Computed values

| Compound | Symmetry | Functional | Near-Fermi-level density of states (DOS, window half-width ≈ 0.2 eV) [states/eV per atom] |
|---|---|---|---|
| Mg3Rh2PtIn3 | P-62m | MS2 | 0.440 |